Relaxed structures from a DFT study of N on S's site at the intrinsic stacking fault on (111) in ZnS (F-43m)

They can include metastable forms and reference structures, such as a clean host or a free molecule. Learned potentials proposed many of the starting structures, and made any amorphous part.

A guest at one site (NS95Zn96, charge -1), relaxed in r2SCAN:
192
Lattice="11.4345 -6.6017 0 0 13.2034 0 0 0 24.9151" pbc="T T T"
S 5.711 -3.297 2.315
S 9.532 -3.302 2.315
S 0.025 0.015 2.255
S 3.787 0.015 2.254
S 7.617 0.005 2.315
S 1.906 3.273 2.254
S 5.714 3.3 2.315
S 9.536 3.305 2.316
S 0 6.595 2.315
S 3.812 6.595 2.315
S 7.63 6.606 2.316
S 1.906 9.907 2.315
Zn 5.679 -1.078 3.045
Zn 1.906 5.458 3.045
Zn 9.567 5.524 3.045
Zn 7.624 -4.393 3.079
Zn 1.906 -1.076 3.07
Zn 9.523 -1.104 3.078
Zn 0.02 2.19 3.07
Zn 3.792 2.19 3.07
Zn 7.623 2.209 3.079
Zn 5.724 5.498 3.079
Zn 0.007 8.8 3.078
Zn 3.805 8.8 3.079
S 7.621 -4.399 5.426
S 1.906 -1.099 5.421
S 5.709 -1.095 5.405
S 9.526 -1.099 5.426
S 0.001 2.201 5.421
S 3.811 2.201 5.421
S 7.625 2.203 5.426
S 1.906 5.493 5.405
S 5.72 5.503 5.426
S 9.537 5.507 5.405
S 0.001 8.801 5.426
S 3.811 8.801 5.426
Zn 9.531 -5.501 6.192
Zn 3.811 -2.198 6.192
Zn 7.613 -2.194 6.189
Zn 1.906 1.101 6.195
Zn 5.715 1.101 6.192
Zn 9.529 1.101 6.199
Zn 0.002 4.4 6.192
Zn 3.81 4.4 6.192
Zn 7.633 4.408 6.189
Zn 1.906 7.691 6.189
Zn 5.717 7.703 6.199
Zn 0.001 11.006 6.192
S 9.529 -5.501 8.538
S 3.812 -2.2 8.538
S 7.62 -2.198 8.536
S 1.906 1.101 8.54
S 5.717 1.101 8.538
S 9.529 1.101 8.543
S 0 4.402 8.538
S 3.811 4.402 8.538
S 7.626 4.403 8.536
S 1.906 7.7 8.536
S 5.717 7.703 8.543
S 0 11.004 8.538
Zn 5.717 -3.299 9.324
Zn 9.528 -3.299 9.319
Zn 0 0.001 9.323
Zn 3.812 0.001 9.322
Zn 7.622 0.001 9.324
Zn 1.906 3.302 9.323
Zn 5.719 3.302 9.319
Zn 9.529 3.303 9.324
Zn 0.001 6.602 9.324
Zn 3.811 6.602 9.324
Zn 7.624 6.602 9.324
Zn 1.906 9.902 9.319
S 5.718 -3.299 11.667
S 9.529 -3.3 11.664
S 0 0.001 11.666
S 3.812 0.001 11.666
S 7.622 0 11.667
S 1.906 3.302 11.666
S 5.717 3.301 11.663
S 9.529 3.303 11.667
S 0.001 6.602 11.667
S 3.811 6.602 11.667
S 7.624 6.602 11.667
S 1.906 9.904 11.663
Zn 9.53 -5.5 12.458
Zn 3.811 -2.2 12.457
Zn 7.625 -2.201 12.459
Zn 1.906 1.101 12.457
Zn 5.717 1.102 12.457
Zn 9.529 1.101 12.454
Zn 0 4.401 12.458
Zn 3.812 4.401 12.458
Zn 7.621 4.401 12.459
Zn 1.906 7.705 12.459
Zn 5.717 7.703 12.454
Zn 0.001 11.004 12.457
S 9.53 -5.502 14.795
S 3.812 -2.198 14.795
S 7.629 -2.203 14.796
S 1.906 1.101 14.794
S 5.716 1.1 14.795
S 9.529 1.101 14.791
S 0.002 4.401 14.795
S 3.81 4.401 14.795
S 7.617 4.398 14.796
S 1.906 7.709 14.796
S 5.717 7.703 14.791
S 0 11.005 14.795
Zn 5.719 -3.3 15.582
Zn 9.535 -3.304 15.596
Zn 0.002 0.002 15.591
Zn 3.81 0.002 15.591
Zn 7.624 -0.001 15.582
Zn 1.906 3.299 15.591
Zn 5.711 3.298 15.596
Zn 9.528 3.302 15.582
Zn 0.001 6.603 15.582
Zn 3.811 6.603 15.582
Zn 7.623 6.601 15.582
Zn 1.906 9.91 15.596
S 5.721 -3.301 17.91
S 9.545 -3.309 17.926
S 0.002 0.002 17.918
S 3.81 0.002 17.918
S 7.625 -0.002 17.91
S 1.906 3.299 17.918
S 5.702 3.292 17.926
S 9.526 3.301 17.91
S 0.002 6.605 17.91
S 3.81 6.605 17.91
S 7.621 6.6 17.91
S 1.906 9.921 17.926
Zn 7.628 -4.402 18.701
Zn 1.906 -1.078 18.749
Zn 5.716 -1.099 18.704
Zn 9.532 -1.103 18.701
Zn 0.019 2.19 18.75
Zn 3.793 2.19 18.75
Zn 7.618 2.2 18.701
Zn 1.906 5.5 18.704
Zn 5.714 5.498 18.701
Zn 9.531 5.503 18.704
Zn 0.001 8.807 18.701
Zn 3.81 8.807 18.701
S 7.627 -4.403 21.026
S 5.713 -1.097 21.026
S 9.533 -1.102 21.026
S 7.619 2.198 21.026
S 1.906 5.496 21.026
S 5.713 5.5 21.026
S 9.534 5.505 21.025
S 0 8.808 21.026
S 3.812 8.808 21.026
S 1.906 -1.048 21.069
S 0.045 2.175 21.069
S 3.767 2.175 21.069
Zn 9.549 -5.487 21.818
Zn 7.618 -2.197 21.802
Zn 11.433 -2.224 21.818
Zn 5.697 1.114 21.818
Zn 9.529 1.101 21.81
Zn 3.813 4.378 21.818
Zn 7.628 4.405 21.802
Zn 1.906 7.696 21.802
Zn 5.717 7.703 21.81
Zn 0.022 11.014 21.818
Zn 3.79 11.014 21.818
Zn 1.906 1.101 22.177
S 9.595 -5.512 24.139
S 7.619 -2.197 24.132
S 3.788 -2.138 24.139
N 1.906 1.1 24.127
S 5.651 1.09 24.139
S 9.529 1.101 24.14
S 0.042 4.35 24.139
S 3.769 4.35 24.139
S 7.628 4.404 24.132
S 1.906 7.697 24.132
S 5.717 7.702 24.14
S 0.024 11.066 24.139
Zn 0.31 0.18 24.772
Zn 3.501 0.179 24.771
Zn 1.906 2.943 24.771
Zn 5.681 -3.271 24.887
Zn 9.541 -3.307 24.879
Zn 7.58 0.017 24.887
Zn 5.706 3.295 24.878
Zn 9.565 3.331 24.887
Zn 0.007 6.556 24.887
Zn 3.805 6.556 24.887
Zn 7.667 6.619 24.887
Zn 1.906 9.917 24.878
